DFT results

SOGGA gives NiZnSi in Imma an electronic DOS in a window of about ±0.2 eV centered on the Fermi energy of 0.478 states/eV per atom.

r²SCAN+rVV10 predicts that CsCl-type TiCo (+4.5% shear deformation between [001] and [110]) has an electronic DOS in a window of about ±0.2 eV centered on the Fermi energy of 0.603 states/eV per atom, a mean carrier speed at the Fermi energy of 4.187 10⁵ m/s, a spin polarisation of the electronic states near the Fermi level of 66.13 %, a largest on-site spin moment of 1.361 μB, an E(ε) − E(0) of 7.820 meV/atom and a τ of 4.177 GPa.

MS1 gives Hf3S in R-3c (on the lattice of Ti3S) an electronic DOS in a window of about ±0.2 eV centered on the Fermi energy of 0.469 states/eV per atom.

HSE06 hybrid DFT gives Mg3In in P63/mmc an electronic DOS in a window of about ±0.2 eV centered on the Fermi energy of 0.413 states/eV per atom.